{"formula": "monoclinic InIr2Sr2", "sg": "#15", "xc": "DFT (r2SCAN)", "D(E_F) [per eV per atom]": 0.53}
{"formula": "tetragonal Al2Cu4Pa", "sg": "#139", "xc": "DFT (r2SCAN)", "D(E_F) [per eV per atom]": 0.51}
{"formula": "monoclinic MoW", "sg": "#8", "xc": "DFT (r2SCAN)", "D(E_F) [per eV per atom]": 0.44}
{"formula": "orthorhombic PtZr2Si", "sg": "#38", "xc": "DFT (r2SCAN)", "D(E_F) [per eV per atom]": 0.88}
{"formula": "tetragonal Zn4PdBa2Ge3", "sg": "#115", "xc": "DFT (r2SCAN)", "D(E_F) [per eV per atom]": 0.26}
{"formula": "CaYCu3", "sg": "Cmcm", "xc": "DFT (r2SCAN)", "D(E_F) [per eV per atom]": 0.63}
{"formula": "tetragonal PdSrRaO2F2", "sg": "#107", "xc": "DFT (r2SCAN)", "D(E_F) [per eV per atom]": 0.26}
{"formula": "Cs3Y2PaSe6", "sg": "C2/m", "xc": "r²SCAN+rVV10", "D(E_F) [per eV per atom]": 0.49}
{"formula": "orthorhombic Ga5Pd3Sr", "sg": "#63", "xc": "DFT (r2SCAN)", "D(E_F) [per eV per atom]": 0.34}
{"formula": "tetragonal Ir2Mg2La", "sg": "#139", "xc": "DFT (r2SCAN)", "D(E_F) [per eV per atom]": 0.40}
{"formula": "rhombohedral SnAg2Se2", "sg": "#166", "xc": "DFT (r2SCAN)", "D(E_F) [per eV per atom]": 0.093}
{"formula": "BaSr7Co2Fe6O24", "sg": "Amm2", "xc": "r²SCAN+U", "D(E_F) [per eV per atom]": 0.14}